According to PBEsol, C-doped Σ3 (111)[1-10] symmetric tilt grain boundary of fcc Cu (A = 0.66 nm² per solute) (remark: the same calculation in r2SCAN missed its lab check) has a lowest segregation energy, referenced to an interstitial site in bulk Cu (negative values favour segregation) of -0.04 eV.